## tetragonal Co4Ga3Sn (P4/mmm, No. 123)
PET-OMat-S (machine-learned potential) results
elastic stiffness coefficient c44: 46.86 GPa
Poisson's ratio νH in the Hill approximation: 0.361
polycrystalline longitudinal elastic wave velocity vl: 4.876 km/s
transverse wave speed cT in a polycrystalline solid: 2.277 km/s
elastic Debye temperature θD: 325.6 K

## tetragonal ordered AlAs0.75Sb0.25 (P-4m2, No. 115)
PET-OMAD-S (machine-learned potential) results
elastic stiffness coefficient c44: 43.86 GPa
Poisson's ratio νH in the Hill approximation: 0.270
HV (empirical estimate): 5.023 GPa
polycrystalline longitudinal elastic wave velocity vl: 5.224 km/s
transverse wave speed cT in a polycrystalline solid: 2.931 km/s
elastic Debye temperature θD: 335.0 K

## tetragonal MoPd8 (I4/mmm, No. 139)
MEAM (force field) results
elastic stiffness coefficient c44: 80.82 GPa
Poisson's ratio νH in the Hill approximation: 0.378
polycrystalline longitudinal elastic wave velocity vl: 4.895 km/s
transverse wave speed cT in a polycrystalline solid: 2.170 km/s
elastic Debye temperature θD: 297.4 K

## tetragonal Mo3Al4 (I4/mmm, No. 139)
SevenNet-l3i5 (machine-learned potential) results
elastic stiffness coefficient c44: 42.89 GPa
Poisson's ratio νH in the Hill approximation: 0.393

## hexagonal La3Ag2NiSn3 (P-62m, No. 189)
MACE-MPA-0 (machine-learned potential) results
elastic stiffness coefficient c44: 37.41 GPa
Poisson's ratio νH in the Hill approximation: 0.310
polycrystalline longitudinal elastic wave velocity vl: 3.549 km/s
transverse wave speed cT in a polycrystalline solid: 1.863 km/s
elastic Debye temperature θD: 212.1 K

## CaLa2ZrO6 (R-3)
MACE-MPA-0 (machine-learned potential) results
elastic stiffness coefficient c44: 44.26 GPa
Poisson's ratio νH in the Hill approximation: 0.246
polycrystalline longitudinal elastic wave velocity vl: 5.346 km/s
transverse wave speed cT in a polycrystalline solid: 3.103 km/s
elastic Debye temperature θD: 411.6 K

## tetragonal W3ReO12 (I4mm, No. 107)
SevenNet-l3i5 (machine-learned potential) results
remark: doubtful
elastic stiffness coefficient c44: 57.13 GPa
Poisson's ratio νH in the Hill approximation: 0.286
polycrystalline longitudinal elastic wave velocity vl: 7.510 km/s
transverse wave speed cT in a polycrystalline solid: 4.112 km/s
elastic Debye temperature θD: 563.4 K

## tetragonal ScMn3Ag12 (P4/mmm, No. 123)
MACE-MPA-0 (machine-learned potential) results
remark: not the ground state
elastic stiffness coefficient c44: 42.24 GPa
Poisson's ratio νH in the Hill approximation: 0.362
polycrystalline longitudinal elastic wave velocity vl: 3.637 km/s
transverse wave speed cT in a polycrystalline solid: 1.693 km/s
elastic Debye temperature θD: 217.4 K

## tetragonal ZrHfSi (I4/mmm, No. 139)
PET-OMat-S (machine-learned potential) results
elastic stiffness coefficient c44: 63.08 GPa
Poisson's ratio νH in the Hill approximation: 0.301
polycrystalline longitudinal elastic wave velocity vl: 4.762 km/s
transverse wave speed cT in a polycrystalline solid: 2.541 km/s
elastic Debye temperature θD: 314.4 K

## K4Cd4As2BiSb (I4mm)
PET-MAD-S 1.6 (machine-learned potential) results
elastic stiffness coefficient c44: 12.39 GPa
Poisson's ratio νH in the Hill approximation: 0.252
polycrystalline longitudinal elastic wave velocity vl: 3.004 km/s
transverse wave speed cT in a polycrystalline solid: 1.730 km/s
elastic Debye temperature θD: 183.9 K

## tetragonal Ir7Al (I4/mmm, No. 139)
SevenNet-l3i5 (machine-learned potential) results
elastic stiffness coefficient c44: 142.8 GPa
Poisson's ratio νH in the Hill approximation: 0.355
polycrystalline longitudinal elastic wave velocity vl: 4.972 km/s
transverse wave speed cT in a polycrystalline solid: 2.356 km/s
elastic Debye temperature θD: 324.3 K

## rhombohedral Cd2InBiO6 (R3, No. 146)
SevenNet-0 (machine-learned potential) results
elastic stiffness coefficient c44: 44.63 GPa
Poisson's ratio νH in the Hill approximation: 0.338
polycrystalline longitudinal elastic wave velocity vl: 4.927 km/s
transverse wave speed cT in a polycrystalline solid: 2.439 km/s
elastic Debye temperature θD: 337.9 K

## Ti2WGe2 (P4/mbm)
PET-OMat-S (machine-learned potential) results
elastic stiffness coefficient c44: 105.6 GPa
Poisson's ratio νH in the Hill approximation: 0.264
polycrystalline longitudinal elastic wave velocity vl: 5.660 km/s
transverse wave speed cT in a polycrystalline solid: 3.206 km/s
elastic Debye temperature θD: 423.7 K

## RuZrTaN2 (R3m)
PET-OMat-S (machine-learned potential) results
elastic stiffness coefficient c44: 88.41 GPa
Poisson's ratio νH in the Hill approximation: 0.348
polycrystalline longitudinal elastic wave velocity vl: 5.890 km/s
transverse wave speed cT in a polycrystalline solid: 2.841 km/s
elastic Debye temperature θD: 409.8 K

## tetragonal Ca2Ir4ZnSn3 (P-4m2, No. 115)
PET-OMAD-S (machine-learned potential) results
elastic stiffness coefficient c44: 24.53 GPa
Poisson's ratio νH in the Hill approximation: 0.404
polycrystalline longitudinal elastic wave velocity vl: 3.745 km/s
transverse wave speed cT in a polycrystalline solid: 1.503 km/s
elastic Debye temperature θD: 186.3 K

## ScTiHfN (P-3m1)
PET-MAD-S 1.6 (machine-learned potential) results
elastic stiffness coefficient c44: 50.11 GPa
Poisson's ratio νH in the Hill approximation: 0.262
polycrystalline longitudinal elastic wave velocity vl: 5.415 km/s
transverse wave speed cT in a polycrystalline solid: 3.073 km/s
elastic Debye temperature θD: 403.6 K